1. CoCp(CO)2 adsorbed on bare wurtzite ZnO(10-10), coverage 0.75 per nm², intact: r²SCAN+rVV10 (remark: not checked against measurements) adsorption energy (negative if bound) -2.04 eV
2. AlMe2(OiPr) adsorbed on θ-TaN(0001), with a full layer of NH in the places of the next N, not dissociated, surface concentration 1.12E14 cm-2: rev-vdW-DF2 (remark: not checked against measurements; an idealized termination; counts from the monomer, though the vapour can be largely dimers) adsorption energy (negative if bound) -1.00 eV
3. CF2 adsorbed on fluorinated bixbyite In2O3(111) with 10.1 F per nm², not dissociated, surface concentration 0.56E14 cm-2: RPBE-D3//r²SCAN+rVV10 (remark: not checked against measurements; electrons probably enter the slab's conduction band, so it's sensitive to the cell and method; a lower structure may have been missed; one of several forms of this termination) adsorption energy (negative if bound) -1.79 eV
4. SiH3CH3 adsorbed on Si-terminated CoSi2(111) precovered with 3.4 acac per nm², 1.49 nm² cell, acac: acetylacetonate: RPBE//rev-vdW-DF2 (remark: the same calculation in rev-vdW-DF2 missed its lab check on clean surfaces; the surface itself rearranges; the layer has a lower arrangement that the search missed) adsorption energy (negative if bound) 0.23 eV
5. atomic Cl adsorbed on Si-terminated C54-TiSi2(111) precovered with 1.7 C6H6 per nm², 1.82 nm² of surface per periodic cell: RPBE//rev-vdW-DF2 (remark: the same calculation in rev-vdW-DF2 missed its lab check on clean surfaces) adsorption energy (negative if bound) -2.93 eV
6. MoBr4 adsorbed on (112)-oriented, Si-terminated tetragonal MoSi2 after prior adsorption of 5.6 I atoms/nm², 1.24 nm² of surface per periodic cell: optB88-vdW//rev-vdW-DF2 (remark: the same calculation in rev-vdW-DF2 missed its lab check on clean surfaces; the surface itself rearranges; the layer rearranges into a higher form than its reference, and a lower one may exist; the search may have missed a lower arrangement of the layer) adsorption energy (negative if bound) -0.15 eV
7. Zr(NMe2)4 adsorbed on a free monolayer of h-BN, not dissociated, surface concentration 0.74E14 cm-2: rev-vdW-DF2//r²SCAN+rVV10 (remark: not checked against measurements) adsorption energy (negative if bound) -0.61 eV
8. SiH(CH3)3 adsorbed on Mo(110) precovered with 5.3 Br per nm², 1.12 nm² cell: r²SCAN+rVV10//rev-vdW-DF2 (remark: the same calculation in rev-vdW-DF2 missed its lab check on clean surfaces; the layer rearranges into a higher form than its reference, and a lower one may exist) adsorption energy (negative if bound) -0.52 eV